Calculated properties

## H/Si(110) at a coverage of one H on every top-layer Si atom, etch step (*Si)(*SiH)SiF2 → the surface without it + SiF2(g) (SiF2 leaving; once the site has reacted with 1 HF), computational cell spanning 1.25 nm² in the surface plane
HSE06-D3(BJ)//r2SCAN+rVV10 with a ωB97M-V cluster correction results
remark: not checked against measurements
reaction energy (to the adsorbed products, before desorption): 1.39 eV